First-principles data

Crystal, Space group, Case, Method, Remark, Result
ordered MgGe0.5Si0.5O3, R3, -, rigid-ion Morse (force field), -, volume 10 Å³/atom
ferroelectric LiNbO3, R3c, "neutral Li-on-Nb antisite, 40-atom cell, from the pure elements", PET-OMat-S (machine-learned potential), -, formation energy 11.1 eV
ZnSnO3, C2/m, -, PBEsol, -, volume 12 Å³/atom
ordered In0.4Ga0.6As0.6Sb0.4, Cm, "neutral vacancy on the arsenic sublattice (V_As) (site 3 of 3), 30-atom cell", PBEsol, -, mean outward shift of the defect site's first shell of neighbours -0.480 Å; largest shift of a host atom 1.210 Å
ordered InTe0.75S0.25, -, nanosheet, LAK, doubtful: it includes the strain energy of another functional's geometry, formation energy -0.5 eV/atom
nisbite (NiSb2), -, -, LDA, -, density of states within about 0.2 eV of the Fermi level 0.409 states/eV per atom
Ta2NbGe6, -, "(001)-oriented film, about 14 Å thick ({0001} on the underlying hexagonal axes), with W for the outermost Ta", PBE, -, work function 4.6 eV
ordered In0.8Al0.2As0.4Sb0.6, Cm, -, PET-MAD-S 1.6 (machine-learned potential), -, shear modulus (Hill average) 23.17 GPa; Young's modulus (Hill average) 60.06 GPa; Poisson's ratio (Hill average) 0.296; Vickers hardness (empirical estimate) 3.498 GPa; longitudinal speed of sound in a polycrystal 3.864 km/s; transverse speed of sound in a polycrystal 2.080 km/s
rammelsbergite (NiAs2), -, "(100) facet, 9.3 Å film", PBE, -, work function 4.5 eV
Pt2Al3, P-3m1, "neutral platinum-on-aluminum antisite defect (Pt_Al) (11-fold site), under -0.8% of biaxial strain in the (0001) plane, 45-atom cell", PBE, -, density of states within about 0.4 eV of the Fermi level 0.223 states/eV per atom
MgZnHgTe3, Imm2, "(100) facet, 4.5 Å film", PBE, doubtful: it includes the strain energy of another functional's geometry, surface energy 0.2 J/m2
GeO2, -, "(001) film, about 7 Å thick, with W for the outermost Ge", WC, -, density of states within about 0.2 eV of the Fermi level 0.287 states/eV per atom